Calculated properties

Bi2GeTe4 (space group R-3m) was studied in r2SCAN+rVV10, where its Vzz at the Bi nucleus equals 2.17 ×10²¹ V/m², its electric field gradient asymmetry η at the bismuth nucleus equals 0.00, its absolute value of the nuclear quadrupole coupling constant of bismuth equals 22.1 MHz, its highest Bi NQR frequency equals 3.69 MHz, its Vzz at the Ge nucleus equals 0.49 ×10²¹ V/m² and its electric field gradient asymmetry η at the germanium nucleus equals 0.00.